First-principles data

* 4H-SiC, Ti on the Si site paired with Mg on the Si site, Si_k–Si_k site pair, M(q = -1) = 1 μ_B, M(q = -2) = 0 μ_B: r2SCAN (remark: such values missed their lab check) emission width at 0 K (electron capture at charge -1) 0.39 eV, emission width at 0 K (hole capture at charge -2) 0.29 eV
* zircon-type HfSiO₄, Si on the Hf site, net spin moment: 1 μB for charge -1, 0 μB for charge -2: HSE06 (remark: such values missed their lab check) emission width at 0 K (hole capture at charge -2) 0.65 eV
* cubic Y₂O₃, Bi on the Y site, Y site type: 6 × O at mean 2.28 Å, spin polarization 0 μB at q = -2 and 1 μB at q = -3, metastable minimum used for q = -3: DD-r²SCAN (remark: one charge is never the lowest (negative U); the host also self-traps holes; such values missed their lab check) emission width at 0 K (hole capture at charge -3) 0.51 eV
* ZnTe [F4̄3m, No. 216], Co on the Zn site, net spin moment: 3 μB for charge 0, 2 μB for charge -1: r2SCAN (remark: such values missed their lab check) emission width at 0 K (electron capture at charge 0) 0.11 eV, emission width at 0 K (hole capture at charge -1) 0.11 eV